DFT results

DyBi2O4I (space group P4/mmm), N on O's site | DD-RSH-CAM (remark: 4f levels left out) | trap level E_t − E_v (+3/+2) 0.69 eV | trap depth E_c − E_t (+3/+2) 1.91 eV
boron carbide (space group Cm, #8), (0 0 1) surface plane, terminated by 2 B, with BC beneath, from the bulk band edges | HSE06 hybrid DFT | ionization potential 6.3 eV
YP3O9 (space group P21/m), (100) surface, ending in O over 5 O | r2SCAN meta-GGA | surface energy 0.5 J/m2
perovskite TbRhO3, (1 0 0) surface plane, terminated by 2 O, with Tb beneath | r2SCAN meta-GGA | outward shift δz of outer O atoms with respect to mid-slab -0.12 Å
α-PbO2-type zinc fluoride, (0 1 1) surface plane, F-terminated, with Zn beneath, from the bulk band edges | r2SCAN meta-GGA | electron affinity (EA) 4.1 eV
hexagonal boron nitride, B-site Mn | r2SCAN+rVV10 with HSE06 band edges | ZPL position for electron capture by a center of charge +1 3.33 eV | lattice relaxation energy for electron capture by the +1 charge state 0.49 eV | mean energy of the phonons coupled to electron capture by a center of charge +1 132 meV | lower-bound estimate of the Huang–Rhys parameter S for electron trapping in charge state +1 3.8 | classical electron capture barrier ΔE_b (initial charge +1) 4.06 eV | luminescence band maximum for radiative capture of an electron by the defect with charge +1 2.83 eV
GdCuGe (space group P63/mmc, #194), (0001) surface plane, terminated by a half layer of Gd, with CuGe beneath | r2SCAN meta-GGA | local magnetic moment of the topmost Gd atoms 7.11 μB
SrSi7P10 (space group P1), self-trapped electron | r2SCAN meta-GGA (remark: no self-trapped carrier was found) | self-trapping energy E_ST 0.00 eV
barium nickel niobate (space group P-3m1, #164), (0001) surface plane, terminated by a half layer of Ni, with BaO3 beneath, from the bulk band edges | r2SCAN+U | ionization potential 4.6 eV
Rb4CaBr6 (space group R-3c, #167), (11-20) surface plane, terminated by 2 Rb, with 2 Br beneath, from the bulk band edges | HSE06 hybrid DFT | ionization potential 6.6 eV
monoclinic HfO2 (space group P21/c), C on O's site next to F on O's site | HSE06 hybrid DFT (remark: C_O–F_O(+7) has rearranged away from the named sites; C_O–F_O(+7) may not be converged) | total spin moment for q = +7 0 μB
Ir1−xRhx (x = 0.508) (space group Fm-3m, #225), substitutionally disordered alloy | r2SCAN meta-GGA | mixing enthalpy -22.9 meV atom⁻¹ | ΔH_mix/[x(1 − x)] -0.092 eV per shared site | crystal density 17.48 g/cm^3 | excess volume over the linear Vegard interpolation between end members -0.1 %